r²SCAN+rVV10 gives TeAt3 [#12] a nearest neighbours (Te–Te) of 2.83 Å, a nearest neighbours (Te–At) of 2.94 Å and a nearest neighbours (At–At) of 3.21 Å.

r2SCAN predicts that Mg2SiS4 [#121] has a field gradient Vzz (Mg) of 0.80 ×10²¹ V/m², a field gradient's asymmetry (Mg) of 0.00, a quadrupole coupling size (Mg) of 3.86 MHz, a highest NQR line (Mg) of 1.16 MHz, a field gradient Vzz (Si) of 0.74 ×10²¹ V/m² and a field gradient's asymmetry (Si) of 0.00.

r2SCAN predicts that LuYSi2O7 [#5] has a distance to the next valence band of 0.10 eV.

r2SCAN predicts that Ti3IrTe6 [#148] has a net magnetic moment of 0.00 μB/atom.

r²SCAN+rVV10 shifted to the HSE06 gap gives AgRuBrCl6 [#1] an onset of direct absorption at 10 per μm of 1.36 eV.

r²SCAN+rVV10 gives C10H8N2O4S [#2] an electron density of states mass of 9.5 m_e, an effective density of conduction states at 300 K of 7.4e+20 per cm³, a distance to the next conduction band of 0.00 eV, a hole mass of 45 m_e, a hole density of states mass of 22 m_e and an effective density of valence states at 300 K of 2.6e+21 per cm³.

r2SCAN gives Li8ReO6 [R-3] a calculated band gap of 1.94 eV.

r2SCAN gives BaAuIn6 [#123] a resistivity times mean free path along worst axis of 34.3 ×10⁻¹⁶ Ω m².

r2SCAN gives Pd3Ge [#62] a states at the Fermi level of 0.19 per eV per atom.

HSE06 gives 2H-SnS2 [#164] a calculated band gap of 2.32 eV. In experiments on SnS2 (P-3m1), the band gap is 2.2 eV (CdI2 type, berndtite).

r²SCAN+U gives Ag2NiTeO6 [#2] a gap slope with pressure of -4.0 meV/GPa, a calculated gap slope with log volume of 0.34 eV, a log moment slope with log volume of 0.14 and a hydrostatic bulk modulus of 86.0 GPa.

r2SCAN predicts that VNiPd2As2 [#26] has a volume of 14.6 Å³/atom.